formula  space group  case  functional  remark  result
Mg3Ga2SnO8  Cm  neutral Ga vacancy (site 2 of 2), 28-atom cell  optB88-vdW  -  net spin magnetic moment per cell 3 μ_B; largest local magnetic moment (spin contribution) 0.554 μ_B
La4Mg3  Cmmm  Sn-on-Mg substitution, 1/12 substitution  DFT-HSE06  -  substitution energy E_sub -1.76 eV
(100) PdRb2SSe surface  Imm2  film thickness 5.6 Å  r2SCAN+rVV10  -  γ_surf 0.85 J m⁻²
W2MoTaB2  Cmmm  -  HSE12s+SOC  -  calculated band gap 0.00 eV
Al5WNbTi  P4/mmm  Ge-on-Al substitution (next to 6 Al, 2 Nb, 2 Ti and 2 W), 1/20 substitution  r2SCAN+SOC  -  electronic density of states near the Fermi level (within about 0.4 eV) 0.526 states/eV per atom
layered perovskite Sr2RuO4  I4/mmm  As substituting for O (next to 1 Ru), 1 in 20  DFT-PBEsol  -  electronic density of states near the Fermi level (within about 0.4 eV) 0.577 states/eV per atom
Sn5Ag  Fmmm  Cu-on-Ag substitution, 1/4 substitution  DFT-HSE06  -  substitution energy E_sub -0.07 eV
(110) CuAuSi surface  F-43m  film thickness 8.1 Å  DFT (LDA)  doubtful  electronic density of states near the Fermi level (within about 0.2 eV) 0.273 states/eV per atom